DFT results

am-SiO2 with a surface OH concentration of 4.1 per nm², C atom (in C4H10OSi; bonded to 2 H and 2 C) of the adsorbed product of the step O-H* + O-Si(nPr)(OMe)2* → (O)2Si(nPr)(OMe)* + MeOH (earlier: Si(nPr)(OMe)3 binds at O-H and loses OMe as MeOH), adsorption density 0.69 nm⁻²
functional: r2SCAN+rVV10
remark: one small patch, and a learned potential made the glass; the surface is metastable, as it has a lower form; the product may have lower forms
bond length C-H: 1.09 Å
shortest bond length C-C: 1.52 Å
longest bond length C-C: 1.53 Å
height above the adsorbate-free surface's top heavy atom: 3.0 Å